Calculated properties

the reaction cyclo[CH2CH2CH2CH2CH2]* → cyclo[CH2CH2CH2CH2CH]* + H* on Al/Co-terminated CoAl(110) by harmonic transition-state theory on rev-vdW-DF2 (remark: this method missed its lab check on barriers) -> log10 of the forward rate coefficient in s⁻¹ at 200 °C 7.0, log10 of the forward rate coefficient in s⁻¹ at 300 °C 8.0, log10 of the forward rate coefficient in s⁻¹ at 400 °C 8.8, log10 of the reverse rate constant in s⁻¹ at 300 °C, per site at unit coverages 6.7, log10 of the reactive sticking coefficient at 300 °C -3.7
bond-breaking step that turns adsorbed CH₂CHCH₂ into adsorbed CH₂CHCH plus hydrogen adatom on Al/Rh-terminated RhAl(110) by harmonic transition-state theory on rev-vdW-DF2 (remark: this method missed its lab check on barriers) -> log10 of the forward rate coefficient in s⁻¹ at 200 °C 3.1, log10 of the forward rate coefficient in s⁻¹ at 300 °C 4.8, log10 of the forward rate coefficient in s⁻¹ at 400 °C 6.0, log10 of the reverse rate constant in s⁻¹ at 300 °C, per site at unit coverages 8.3
the reaction TaF5* → TaF4* + F* on Si-terminated TaSi2(10-12) by harmonic transition-state theory on r2SCAN+rVV10//rev-vdW-DF2 (remark: the same calculation in rev-vdW-DF2 missed its lab check on barriers; the barrier may be too low, as DFT didn't follow the whole path) -> log10 of the forward rate coefficient in s⁻¹ at 200 °C 7.4, log10 of the forward rate coefficient in s⁻¹ at 300 °C 8.2, log10 of the forward rate coefficient in s⁻¹ at 400 °C 8.7, log10 of the reverse rate constant in s⁻¹ at 300 °C, per site at unit coverages 5.5, log10 of the reactive sticking coefficient at 300 °C -0.5
the reaction CH3CHCH2* → CH3CHCH* + H* on Mo(321) by harmonic transition-state theory on r2SCAN+rVV10//rev-vdW-DF2 (remark: the same calculation in rev-vdW-DF2 missed its lab check on barriers) -> log10 of the forward rate coefficient in s⁻¹ at 200 °C 6.6, log10 of the forward rate coefficient in s⁻¹ at 300 °C 7.8, log10 of the forward rate coefficient in s⁻¹ at 400 °C 8.6, log10 of the reverse rate constant in s⁻¹ at 300 °C, per site at unit coverages 1.9, log10 of the reactive sticking coefficient at 300 °C 0.0
C₂H₅* → CH₃CH* + H* on Pt(111) by harmonic transition-state theory on rev-vdW-DF2 (remark: this method missed its lab check on barriers) -> log10 of the forward rate coefficient in s⁻¹ at 200 °C 6.2, log10 of the forward rate coefficient in s⁻¹ at 300 °C 7.3, log10 of the forward rate coefficient in s⁻¹ at 400 °C 8.1, log10 of the reverse rate constant in s⁻¹ at 300 °C, per site at unit coverages 6.5
the reaction Ru(dmpd)* → Ru* + dmpd* on Ru(10-11), dmpd: 2,4-dimethylpentadienyl by harmonic transition-state theory on RPBE//rev-vdW-DF2 (remark: no saddle, as the path falls straight to the products) -> log10 of the forward rate coefficient in s⁻¹ at 200 °C 7.5, log10 of the forward rate coefficient in s⁻¹ at 300 °C 8.4, log10 of the forward rate coefficient in s⁻¹ at 400 °C 9.1, log10 of the reverse rate constant in s⁻¹ at 300 °C, per site at unit coverages 7.9
the reaction Hdmap* → dmap* + H* on Ni(111), Hdmap: 1-dimethylamino-2-propanol, dmap: 1-dimethylamino-2-propoxide by harmonic transition-state theory on r2SCAN+rVV10//rev-vdW-DF2 (remark: the same calculation in rev-vdW-DF2 missed its lab check on barriers) -> log10 of the forward rate coefficient in s⁻¹ at 200 °C 8.2, log10 of the forward rate coefficient in s⁻¹ at 300 °C 8.9, log10 of the forward rate coefficient in s⁻¹ at 400 °C 9.4, log10 of the reverse rate constant in s⁻¹ at 300 °C, per site at unit coverages -1.4, log10 of the reactive sticking coefficient at 300 °C 0.0
dissociation of adsorbed AlH₃I into AlH₂I* and H* on Al-terminated θ-CuAl₂(001) by harmonic transition-state theory on RPBE//rev-vdW-DF2 -> log10 of the forward rate coefficient in s⁻¹ at 200 °C 9.0, log10 of the forward rate coefficient in s⁻¹ at 300 °C 9.8, log10 of the forward rate coefficient in s⁻¹ at 400 °C 10.4, log10 of the reverse rate constant in s⁻¹ at 300 °C, per site at unit coverages 11.5
MoO(NH₃)* dissociation to MoO* + NH₃* on β-Mo₂N(001) (Mo/N termination) by harmonic transition-state theory on RPBE//rev-vdW-DF2 -> log10 of the forward rate coefficient in s⁻¹ at 200 °C 1.0, log10 of the forward rate coefficient in s⁻¹ at 300 °C 3.1, log10 of the forward rate coefficient in s⁻¹ at 400 °C 4.6
reaction Ti(N(CH3)2)2(NH3)* → Ti(N(CH3)2)(NH3)* + N(CH3)2* on N/Ti-terminated TiN(100) by harmonic transition-state theory on rev-vdW-DF2 (remark: this method missed its lab check on barriers; a lower path, on which other bonds change too, may exist) -> log10 of the forward rate coefficient in s⁻¹ at 200 °C -4.6, log10 of the forward rate coefficient in s⁻¹ at 300 °C -1.5, log10 of the forward rate coefficient in s⁻¹ at 400 °C 0.7, log10 of the reverse rate constant in s⁻¹ at 300 °C, per site at unit coverages 8.2
the reaction NbI5* + SiCl3* → NbI4* + SiCl3I* on Si-terminated NbSi2(10-12) by harmonic transition-state theory on optB88-vdW//rev-vdW-DF2 (remark: the same calculation in rev-vdW-DF2 missed its lab check on barriers; further bonds break past the saddle) -> log10 k_fwd (s⁻¹ per site, unit coverages) at 200 °C 6.5, log10 k_fwd (s⁻¹ per site, unit coverages) at 300 °C 7.6, log10 k_fwd (s⁻¹ per site, unit coverages) at 400 °C 8.3
the reaction CHNH2* → NH2* + CH* on Mo/Si-terminated tetragonal MoSi2(110) by harmonic transition-state theory on RPBE//rev-vdW-DF2 -> log10 of the forward rate coefficient in s⁻¹ at 200 °C 8.6, log10 of the forward rate coefficient in s⁻¹ at 300 °C 9.5, log10 of the forward rate coefficient in s⁻¹ at 400 °C 10.1, log10 of the reverse rate constant in s⁻¹ at 300 °C, per site at unit coverages -2.3
acac_ad + H₂O₂_ad → Hacac_ad + OOH_ad on the (111) surface of Ir, Hacac: acetylacetone (enol), acac: acetylacetonate by harmonic transition-state theory on optB88-vdW//rev-vdW-DF2 (remark: the same calculation in rev-vdW-DF2 missed its lab check on barriers; a lower minimum lies just before the saddle) -> log10 k_fwd (s⁻¹ per site, unit coverages) at 200 °C 12.4, log10 k_fwd (s⁻¹ per site, unit coverages) at 300 °C 12.6, log10 k_fwd (s⁻¹ per site, unit coverages) at 400 °C 12.7
the reaction H2* + I* → HI* + H* on Si-terminated Mo3Si(110) by harmonic transition-state theory on r2SCAN+rVV10//rev-vdW-DF2 (remark: the same calculation in rev-vdW-DF2 missed its lab check on barriers) -> log10 k_fwd (s⁻¹ per site, unit coverages) at 200 °C 0.5, log10 k_fwd (s⁻¹ per site, unit coverages) at 300 °C 2.6, log10 k_fwd (s⁻¹ per site, unit coverages) at 400 °C 4.1, log10 of the reverse rate constant in s⁻¹ at 300 °C, per site at unit coverages 12.7
surface reaction SiClN(C(CH₃)(NCH(CH₃)₂))(CH(CH₃)₂)(ads) → SiN(C(CH₃)(NCH(CH₃)₂))(CH(CH₃)₂)(ads) + Cl(ads) on δ-Ni₂Si(100) with Ni termination (lattice parameters b < a < c) by harmonic transition-state theory on r2SCAN+rVV10//rev-vdW-DF2 (remark: the same calculation in rev-vdW-DF2 missed its lab check on barriers) -> log10 of the forward rate coefficient in s⁻¹ at 200 °C 10.3, log10 of the forward rate coefficient in s⁻¹ at 300 °C 10.7, log10 of the forward rate coefficient in s⁻¹ at 400 °C 11.0
the reaction Rh(cod)(Cp)* → Rh(cyclo[CCHCHCHCH])(cod)* + H* on Rh(211), cod: 1,5-cyclooctadiene by harmonic transition-state theory on rev-vdW-DF2 (remark: this method missed its lab check on barriers) -> log10 of the forward rate coefficient in s⁻¹ at 200 °C 9.7, log10 of the forward rate coefficient in s⁻¹ at 300 °C 10.4, log10 of the forward rate coefficient in s⁻¹ at 400 °C 10.8, log10 of the reverse rate constant in s⁻¹ at 300 °C, per site at unit coverages -0.6, log10 of the reactive sticking coefficient at 300 °C 0.0